{"formula": "formation of Mo(NH3)* and (CH3)3CN* from Mo((CH3)3CN)(NH3)* on the Mo/N-terminated (001) facet of β-phase Mo2N", "xc": "rev-vdW-DF2", "remark": "the program warned about an electronic state; the barrier may be too low, as DFT didn't follow the whole path", "transition-state Mo–N bond length for the bond being broken [angstrom]": 2.81, "absolute value of the transition-state imaginary frequency, frozen slab [1/cm]": 74, "q_ads(TS), net Bader charge [e]": -0.32, "ZPE correction to the forward barrier [eV]": -0.02}
{"formula": "the reaction Mo((CH3)3CN)2(N(CH3)2)2* → Mo((CH3)3CN)2(N(CH3)2)* + N(CH3)2* on Mo(110) precovered with 3.4 C2H5 per nm²", "case": "1.75 nm² cell", "xc": "rev-vdW-DF2", "remark": "the barrier may be too high, as the path starts above the reactants' lowest state", "transition-state Mo–N bond length for the bond being broken [angstrom]": 2.25, "absolute value of the transition-state imaginary frequency, frozen slab [1/cm]": 36, "q_ads(TS), net Bader charge [e]": -1.02, "ZPE correction to the forward barrier [eV]": -0.04}